DFT results

crystal & symmetry & case & theory & remark & electron effective mass m* [m_0] \\
\hline
ordered Sn0.25Ge0.75Se0.5S0.5 & No. 6 & -1.5% biaxial strain in the (001) plane & GLLB-SC & - & 0.24 \\
ordered Al0.5In1.5O3 & No. 146 & -2% biaxial strain in the (10-10) plane & PBE & - & 0.20 \\
orthorhombic zinc germanium dinitride & - & - & LDA & - & 0.19 \\
ordered Ga0.5Al1.5O3 & No. 146 & +1.2% biaxial strain in the (0001) plane & PBE & - & 0.35 \\
rutile NiF2 & P42/mnm & -0.8% biaxial strain in the (001) plane & PBEsol & - & 2.13 \\
ordered Cs0.5Rb0.5Cl & No. 123 & - & PBE & - & 0.37 \\
ordered PbS0.25Se0.5Te0.25 & No. 160 & +0.5% biaxial strain in the (0001) plane & LDA & doubtful & 0.12 \\
pyrochlore lanthanum dititanate & - & - & PBEsol & - & 0.89 \\
CsTlCl3 & Fm-3m & -3% biaxial strain in the (001) plane, other dimensions held & PBEsol & doubtful: the gap is so narrow that the bands may be inverted & 0.20 \\
B2Ga2N3P & No. 25 & at 2 GPa & rev-vdW-DF2 & - & 0.39 \\
ordered GaP0.5As0.5 & No. 8 & -2% biaxial strain in the (100) plane & r²SCAN & - & 0.36 \\
NaLi3H4 & Pmmm & -1.5% biaxial strain in the (100) plane & PBEsol & doubtful & 0.35 \\
ordered W0.5Mo0.5S2 & - & ultrathin sheet, +2% uniaxial strain in its plane, at right angles to a shortest lattice vector & PBE & - & 0.37 \\
barium strontium titanium oxide Ba2SrTi3O9 & No. 6 & +1.2% biaxial strain in the (001) plane & WC & - & 0.58 \\
tantalum(V) oxide & No. 59 & -1.5% biaxial strain in the (100) plane & PW91 & - & 0.39 \\
ScAl5N6 & C2/m & - & LDA (VWN) & doubtful & 0.48 \\
ordered Mg0.375Zn0.625Te & No. 6 & - & LAK & - & 0.17 \\
HfLaNO2 & No. 51 & - & PBE & - & 0.58 \\
ordered ZnSn0.5Si0.25Ge0.25N2 & No. 1 & -3% biaxial strain in the (001) plane, other dimensions held & r²SCAN & - & 0.19 \\
barium titanium tin oxide Ba2TiSnO6 & No. 123 & - & PBEsol & - & 0.39 \\
ordered BaZr0.5Ti0.5O3 & No. 123 & +2.25% shear strain between [001] and [100] & PBE & - & 0.57 \\
AsCaIMg & No. 25 & - & LDA & - & 0.20 \\
AlGaInO6Sc & No. 8 & +1.5% biaxial strain in the (001) plane & PBE & - & 0.33 \\
ordered Sn0.2Si0.8C & No. 119 & +1.5% biaxial strain in the (100) plane & LDA & - & 0.30 \\